formula & space group & system & observed & theory & remark & result \\
\hline
InPS3Se & P1 & +3% uniaxial strain along [001] & - & N12 & - & average volume per atom 26.2 Å³/atom \\
La$_{2}$ZnHfO$_{6}$ & R-3 & in the La$_{2}$ZnPtO$_{6}$ lattice & - & RS-DDH & - & calculated minimum direct energy gap 6.231 eV \\
LaSbO4 & C2/c & - & - & r²SCAN+D4 & doubtful & hole effective mass (harmonic mean over directions) 1.945 m_0 \\
ZrV2CN2 & Imm2 & - & - & GGA-PBEsol & without LO-TO splitting & highest Γ-point phonon frequency 669 cm⁻¹ \\
HfNi$_{2}$P$_{2}$ & I4/mmm & - & - & RPA@r²SCAN & - & ΔE$_{f}$ -0.68 eV atom⁻¹ \\
Cd$_{3}$HgTl$_{4}$Cl$_{4}$ & I-42m & +1.2% biaxial strain parallel to (001) & - & PET-OMat-S (machine-learned potential) & - & minimum optical phonon frequency ω$_{min}$ at the Γ point (imaginary modes negative) -41.00 cm⁻¹ \\
HfScPdAu$_{3}$ & Imm2 & - & - & HSE & - & density of states within about 0.4 eV of the Fermi energy 0.265 states/eV per atom; mixing energy relative to Sc$_{2}$PdAu$_{3}$ and Hf$_{2}$PdAu$_{3}$ in the P4mm structure -24.14 meV per atom \\
SnZr$_{3}$ & I4/mmm & - & SnZr3 (A15, Pm-3n): band gap 0 eV (a metal, no gap) & HSE & - & calculated bandgap 0.00 eV \\